crystal & space group & case & functional & remark & result \\
\hline
AgCu$_{8}$B$_{8}$C$_{31}$N$_{32}$ & Cm & - & r2SCAN & the magnetic order is undecided & net magnetic moment μ 0.01 μB per atom \\
Ni$_{3}$ZnC & Pm$\bar{3}$m & - & r2SCAN & - & D$_{calc}$ 8.10 g/cm³; energy above the convex hull of competing phases 108 meV per atom; E$_{coh}$ per atom 4.65 eV atom⁻¹; density of states at the Fermi level 0.89 per eV per atom \\
Sc3Ru2Zn & P4/mmm & - & revTPSS & - & D$_{calc}$ 6.63 g/cm³; density of states at the Fermi level 0.66 per eV per atom \\
K$_{2}$TeSe$_{3}$ & P2$_{1}$/c & neutral selenium vacancy defect & r2SCAN+rVV10 & - & change in net magnetic moment per vacancy 0.00 μB \\
Sc$_{4}$Ni$_{3}$Si & Pmm2 & - & r2SCAN & - & compression modulus 99 GPa \\
B2 ScCu (110) surface & - & - & RPBE & - & non-dissociative O$_{2}$ adsorption energy with the RPBE functional -4.02 eV \\
Ag2HgGeTe2S2 & C2 & As on S's site & the study of a defect (r2SCAN+rVV10, against HSE06's band edges) & - & defect formation energy at mid-gap under the most favorable growth conditions 0.74 eV \\
Mg4Sb2O9 & P-3c1 & - & HSE06 & - & calculated minimum direct band gap 4.84 eV; calculated band gap including spin-orbit coupling 4.81 eV \\
MgTe & F-43m & interstitial F & the study of a defect (r2SCAN+rVV10, against HSE06's band edges, with one trapped carrier's self-interaction removed) & - & defect formation energy at mid-gap under the most favorable growth conditions 0.76 eV; formation energy of the interstitial with the Fermi level at midgap, referenced to the pure element -4.07 eV \\
D8m pentamolybdenum trisilicide (112) surface & - & - & r2SCAN & - & E$_{surf}$ 2.55 J/m² \\
MgZnSn2As4 & I-4 & - & the study of doping limits (r2SCAN+rVV10, against HSE06's band edges) & - & n-type pinning energy below the CBM -0.30 eV; p-type Fermi level limit above E$_{v}$ 0.27 eV; min(n-type doping limit below CBM, p-type doping limit above VBM) -0.30 eV \\
BaCaFeF$_{7}$ (11$\bar{1}$) surface & P2$_{1}$/c & - & r2SCAN+U & - & E$_{surf}$ 0.47 J/m² \\